formula & space group & case & method & remark & defect formation energy [eV] \\
\hline
InGa3Al3Sb7 & Imm2 & neutral Ga interstitial, 28-atom cell, from the pure elements & r2SCAN & - & 2.0 \\
Sc2AsSe & #123 & neutral Se_Sc (next to 4 As and 2 Se), supercell size: 32 atoms, reference: pure elements & SevenNet-l3i5 (machine-learned potential) & - & 4.1 \\
In7AsSb6 & #160 & neutral V_In (site 7 of 7), supercell size: 42 atoms, reference: pure elements & r2SCAN+D3(BJ) & doubtful: it includes the strain energy of another functional's geometry & 3.1 \\
CoFeBaP2 & #119 & neutral Fe_Co, supercell size: 25 atoms, reference: pure elements & vdW-DF2 & - & 0.0 \\
Hf2Ga2Al & P4/mbm & neutral Ga vacancy, 40-atom cell, from the pure elements & r2SCAN+D3(BJ)+SOC & doubtful: it includes the strain energy of another functional's geometry & 2.3 \\
Al2GaIn2N5 & #119 & neutral V_Al, supercell size: 50 atoms, reference: pure elements & HSE06 & doubtful: it includes the strain energy of another functional's geometry & 9.4 \\
AlGaSb2 & #21 & neutral V_Al (site 1 of 2), supercell size: 24 atoms, reference: pure elements & WC & doubtful: it includes the strain energy of another functional's geometry & 2.2 \\
AlGa7P4As4 & #160 & neutral V_As (site 1 of 4), supercell size: 48 atoms, reference: pure elements & SCAN+rVV10 & doubtful: it includes the strain energy of another functional's geometry & 3.5 \\